Q: What does r2SCAN+rVV10 give for the hexagonal MgTe (10-10)/cubic Mg2Ge (111) interface?
A: The ideal work of separation (W_sep) is 0.795 J/m2, the shortest distance across the interface is 2.71 Å and the potential step due to the interface dipole is 1.22 eV.